Calculated properties

When an I atom (in I3Si; bonded to Si, and to Al of the surface; one of 2 alike) of reacted SiI4 (split into I3Si (on Al and O) and I (on Al)) on clean (0001) face of Al2O3 in the alpha phase (adsorption density 0.73 nm⁻²) is calculated with r²SCAN ΔSCF on r²SCAN+rVV10 geometries (remark: its lab check passed, but had no case like this; other products may be lower), the core-level I 3d5/2 binding energy (from the vacuum level of the adsorbate-free surface, calibrated to one measured line) is 625.98 eV.